Simulation summary

trigonal PbCdTe$_2$ (P3m1, #156)
functional: HISS
calculated E$_{gap}$: 1.01 eV

orthorhombic YAl$_3$N$_4$ (Pmm2, #25)
functional: TASK
calculated E$_{gap}$: 3.04 eV

rhombohedral PbSnSSe (R3m, #160), at 1.5 GPa
functional: hybrid DFT (HSE06)
calculated E$_{gap}$: 0.18 eV

orthorhombic Mg$_4$ZnO$_5$ (Immm, #71), at 6 GPa
functional: B3LYP
calculated E$_{gap}$: 5.85 eV

monoclinic Ba$_4$Au$_2$AsP (P2/m, #10)
functional: hybrid DFT (HSE06)
calculated E$_{gap}$: 1.16 eV

Al3GaO4 (P1), +1.2% uniaxial strain along [001]
functional: DFT-PBEsol
calculated E$_{gap}$: 2.31 eV

hexagonal CaAg$_2$Ga$_3$ (P6/mmm, #191), on the lattice of CaCu2Ga3
functional: hybrid DFT (HSE06)
calculated E$_{gap}$: 0.00 eV

triclinic RbB$_3$S$_5$ (P1, #1), on the lattice of KB3S5
functional: DFT (r2SCAN)
calculated E$_{gap}$: 2.81 eV

Sr4Au2N (I4/mmm)
functional: hybrid DFT (HSE06)
calculated E$_{gap}$: 0.00 eV

orthorhombic InGa$_2$PAs$_2$ (Imm2, #44)
functional: hybrid DFT (HSE06)
calculated E$_{gap}$: 1.09 eV

triclinic W$_8$NbMo (P$\bar{1}$, #2), -1.5% biaxial strain in the (001) plane
functional: HSE12s+SOC
calculated E$_{gap}$: 0.00 eV

orthorhombic BaAuSi (Pmma, #51), on the lattice of SrAuSi
functional: DFT-PBEsol
calculated E$_{gap}$: 0.00 eV

tetragonal BaInGa$_3$ (I$\bar{4}$m2, #119)
functional: AM05
calculated E$_{gap}$: 0.00 eV

tetragonal MgCd$_2$S$_3$ (I$\bar{4}$m2, #119)
functional: hybrid DFT (HSE06)
calculated E$_{gap}$: 2.77 eV

tetragonal Al$_4$P$_3$As (P$\bar{4}$m2, #115)
functional: hybrid DFT (HSE06)
calculated E$_{gap}$: 2.08 eV

hexagonal Mg$_2$LaZnP$_3$ (P6$_3$/mmc, #194)
functional: hybrid DFT (HSE06)
calculated E$_{gap}$: 1.12 eV